DFT results

When the zirconium–vacancy complex (Zr_Si–Vac_Si) in low quartz (SiO₂) (overall spin moment 1 μB when the defect charge is -1, 0 μB when it is -2) is calculated with r2SCAN meta-GGA (remark: the same atoms are lower as another defect; it has rearranged away from the named sites; such energies were too low in their lab check), the Eem^vert (e⁻ capture, initial q = -1) is 1.51 eV, the E_abs for electron photoemission to the conduction band from q = -2 (vertical) is 4.54 eV, the photon energy of vertical emission on hole capture at charge -2, if radiative is 2.07 eV and the vertical photoionization energy for hole emission from charge state -1 is 5.10 eV. We ran HSE06 hybrid DFT on the aluminum–hydrogen complex (Al_Zr–Hᵢ) in ordered Hf₀.₅Zr₀.₅O₂ (space group Pc, no. 7) (net spin moment: 1 μB for charge -1, 0 μB for charge -2, metastable defect configuration for charge -1) (remark: one charge is never the lowest (negative U); such energies were too low in their lab check) and found that its Eem^vert (e⁻ capture, initial q = -1) is 0.70 eV and its E_abs for electron photoemission to the conduction band from q = -2 (vertical) is 4.99 eV. We ran r2SCAN meta-GGA on the scandium–vacancy complex (Sc_Hf–Vac_O) in baddeleyite-type HfO₂ (O site with 4 Hf ligands, mean bond length 2.20 Å, net spin moment 1 μB when the charge is 0 and 0 μB when it is -1, metastable geometry at charge 0) (remark: the host also self-traps holes; such energies were too low in their lab check) and found that its photon energy of vertical emission on hole capture at charge -1, if radiative is 2.32 eV and its vertical photoionization energy for hole emission from charge state 0 is 4.17 eV. We ran HISS on a silver dopant on an aluminum site in α-Al₂O₃ (overall spin moment 1 μB when the defect charge is +1, 2 μB when it is 0) (remark: such values missed their lab check) and found that its Eem^vert (e⁻ capture, initial q = +1) is 6.49 eV, its E_abs for electron photoemission to the conduction band from q = 0 (vertical) is 8.91 eV, its photon energy of vertical emission on hole capture at charge 0, if radiative is 0.54 eV and its vertical photoionization energy for hole emission from charge state +1 is 2.95 eV. When Cl on C's site next to a vacancy of Si in 4H-SiC (space group P63mc) (on the hexagonal site of Si and the quasi-cubic site of C, net spin 1 μB at charge +2 and 2 μB at charge +1) is calculated with r2SCAN meta-GGA (remark: the spin is unsure; may be a broken-symmetry spin state; such energies were too low in their lab check), the Eem^vert (e⁻ capture, initial q = +2) is 1.92 eV, the E_abs for electron photoemission to the conduction band from q = +1 (vertical) is 2.42 eV, the photon energy of vertical emission on hole capture at charge +1, if radiative is 0.18 eV and the vertical photoionization energy for hole emission from charge state +2 is 0.69 eV.